formula	space group	system	theory	remark	result
hydroxylated hexagonal La2O3(0001) surface with 10.0 OH/nm²	-	reaction O-H* + Ti(NMe2)4 → O-Ti(NMe2)3* + HNMe2 (first ligand exchange), periodic surface cell, 1.20 nm²	transition-state theory on r2SCAN+rVV10	this method missed its lab check on barriers	log10 of the rate coefficient in s⁻¹ for crossing the barrier out of the adsorbed state at 100 °C 10.9; log10 of the rate coefficient in s⁻¹ for crossing the barrier out of the adsorbed state at 200 °C 11.4; log10 of the rate coefficient in s⁻¹ for crossing the barrier out of the adsorbed state at 300 °C 11.7; log10 of the rate coefficient in s⁻¹ for crossing the barrier out of the adsorbed state at 400 °C 12.0
amorphous oxide of Ga and Zn in the atomic ratio 2:1	-	O atom (bonded to 2 Ga and 1 Zn; 3.84 Å from the defect) at an O vacancy holding two H (charge +2; as one H on metal and a hydroxyl; the missing O was bonded to 2 Ga and 2 Zn; nearest metals Ga at 1.9 Å, Zn at 1.9 Å, Ga at 2.4 Å, Zn at 2.5 Å and Zn at 3.3 Å)	DFT-r2SCAN	not checked against measurements; a learned potential made the glass; without the cell's charged background, about 0.2 eV higher per unit of positive charge; with the core hole its sign may differ	initial-state O 1s binding energy relative to the average for oxygen in the defect-free film 0.16 eV; defect-induced initial-state shift in the O 1s binding energy of the same atom 0.31 eV
amorphous Ga2O3	-	Ga atom (bonded to 5 O; to 4 O without the defect; 2.79 Å from the defect) at an O vacancy holding one H (charge +1; as H on metal; the missing O was bonded to 3 Ga; nearest metals Ga at 1.6 Å, Ga at 2.8 Å, Ga at 3.0 Å, Ga at 3.1 Å and Ga at 3.3 Å)	DFT-r2SCAN	not checked against measurements; a learned potential made the glass; without the cell's charged background, about 0.2 eV higher per unit of positive charge; with the core hole its sign may differ	initial-state Ga 1s binding energy relative to the average for gallium in the defect-free film 0.20 eV; defect-induced initial-state shift in the Ga 1s binding energy of the same atom 0.09 eV
(101)-oriented alpha-cristobalite SiO2 with a silanol number of 4.9 OH/nm2 (all single silanols)	-	reaction O-H* + SnCl4 → O-SnCl3* + HCl (first ligand exchange), slab area 1.63 nm² per cell	rev-vdW-DF2//r2SCAN+rVV10	r2SCAN+rVV10 missed its lab check on barriers	energy barrier relative to the adsorbed reactants 0.84 eV; energy of the activated complex with the isolated reactants taken as zero 0.30 eV; activation barrier for the reverse reaction, starting from the adsorbed products 0.31 eV; effective activation barrier E_eff (maximum height of any state above any preceding state, desorption included) 0.91 eV
cubic indium(III) oxide	-	defect pair of a F interstitial defect and a Ga atom occupying an In lattice site (F(i)–Ga(In)), charge 0, spin 1/2, on the In site with 6 O at a mean 2.18 Å, about C1 symmetry, nucleus: F with 2 In at 2.11 to 2.14 Å and 1 O at 2.34 Å, part of the defect, 2.34 Å from the atom with the most spin	PBEsol on HSE06 geometries	in a test radical the isotropic part was over 25% off the all-electron value	isotropic ¹⁹F hyperfine coupling constant 43.6 MHz; anisotropic ¹⁹F hyperfine constant b (A∥ = a + 2b) 136 MHz
zircon (ZrSiO4)	-	defect pair of the Si vacancy and the O vacancy (VSi–VO), charge -1, spin 1/2, about C1 symmetry, nucleus: Zr with 8 O at 2.07 to 2.28 Å, 2.07 Å from the atom with the most spin	DFT-HSE06	this charge is never the stable one	quadrupolar coupling constant of ⁹¹Zr -28.1 MHz; EFG asymmetry parameter η 0.88; spin-up minus spin-down electron count in the atom's Voronoi cell -0.005 electrons; l = 0 projected spin population in the atom's PAW sphere -0.001 electrons; p contribution to the site's PAW-sphere spin magnetisation 0.001 electrons; integrated d spin density inside the atomic PAW sphere -0.006 electrons
MgO	Fm-3m	Na on Mg's site next to Ti on Mg's site, charge -1, spin 1, about C2v symmetry, nucleus: O with 5 Mg at 2.07 to 2.13 Å and 1 Ti at 2.17 Å, 2.17 Å from the atom with the most spin, mean of 2 alike	r2SCAN on HSE06 geometries	-	spin-up minus spin-down electron count in the atom's Voronoi cell 0.032 electrons
the aqueous oxidation of the Si-C bond of Si(OH)F2-CH2SiH3 (a cluster model of SiC or SiCO) by H2O2 with F⁻	-	3 further explicit waters, etchant at 1 mol/L, its parts already together, an alternative to the lowest path found, multistep oxidation	ωB97M-V/SMD//B3LYP-D4	this method missed its lab check; probably too high, as this functional overestimates saddles with a long O-O bond	Gibbs free energy of activation ΔG‡ at 25 °C for the greatest climb from the reactants or any previously reached minimum 131.0 kJ mol⁻¹
wurtzite AlN	P63mc	Ge on Al's site next to Mg on Al's site, charge -1, spin 1/2, about C1 symmetry, nucleus: Al with 4 N at 1.83 to 1.91 Å, 3.21 Å from the atom with the most spin	DD-PBE0 on HSE06 geometries	this charge is never the stable one	e²qQ/h of ²⁷Al -4.75 MHz; spin-up minus spin-down electron count in the atom's Voronoi cell 0.010 electrons
silicon	-	substitutional Bi impurity (BiSi), charge state 0, total spin 1/2, approximate point group Td (-43m)	DD-PBE0 on HSE06 geometries	the cell is far too small for this state	net unpaired spin on all bismuth atoms combined 0.01 electrons; net unpaired spin on all silicon atoms combined 0.99 electrons
outward diffusion of O at the Si-terminated PtSi(011) surface	-	axes b < a < c, the most weakly bound atom of an adsorbed layer of 5.1 O atoms/nm² (4 per cell), with the others left on the surface, from its most stable site 2.37 to 4.73 Å deep to that up to 2.37 Å deep	rev-vdW-DF2	not checked against measurements; the layer reconstructs the surface, and other reconstructions may be lower; a host atom moved far off its site	frequency prefactor evaluated at 300 °C 5.2e+12 s⁻¹
zinc(II) oxide	-	defect pair of a N atom occupying an O lattice site and a Ga atom occupying a Zn lattice site (NO–GaZn), lowest formation energy configuration for each q	DFT-HSE06	not checked against measurements	minimum principal component of the elastic dipole tensor for q = 0 (positive = expansive) -0.6 eV; intermediate eigenvalue of the elastic dipole tensor in charge state 0 (positive for lattice expansion) -0.3 eV; largest principal value of the elastic dipole tensor in charge state 0 (positive for lattice expansion) -0.3 eV